First-principles data

At the PBEsol level, Cd4HgZnSe3Te3 (Cm) shows an average volume per atom of 30 Å³/atom.
At the r²SCAN level, H_i⁰ in Ta3TiSi8 (C222) (24-atom cell) shows a maximum change in position of a host atom of 0.168 Å.
According to PBEsol, TlSbPBr (R3m) has a bulk modulus B_0 of 36 GPa.
At the r²SCAN level, Ni3In2Bi2 (C2/m) shows a separation of the closest pair of atoms of 2.665 Å.